Q: What does HSE06 + spin-orbit coupling give for CuHg2InS4 (space group Pmn21)?
A: The ratio of a-axis electrical conductivity to relaxation time at 600 K without doping is 0.0039 ×10¹⁸ per Ω m s, the ratio of a-axis electrical conductivity to relaxation time at 900 K without doping is 0.075 ×10¹⁸ per Ω m s, the intrinsic b-axis conductivity normalised by the relaxation time τ at 600 K is 0.0039 ×10¹⁸ per Ω m s, the intrinsic b-axis conductivity normalised by the relaxation time τ at 900 K is 0.076 ×10¹⁸ per Ω m s, the ratio of c-axis electrical conductivity to relaxation time at 600 K without doping is 0.0043 ×10¹⁸ per Ω m s and the ratio of c-axis electrical conductivity to relaxation time at 900 K without doping is 0.086 ×10¹⁸ per Ω m s.

Task: estimate the r2SCAN+U and HSE06 result for AgFe(SeO3)2 (space group Pna21) (remark: signs depend on the cell's orientation).
Answer: piezoelectric coefficient d15 -0.9 pC/N, piezoelectric coefficient d24 -5.0 pC/N, piezoelectric coefficient d31 1.0 pC/N, piezoelectric coefficient d32 -0.2 pC/N and piezoelectric coefficient d33 -0.1 pC/N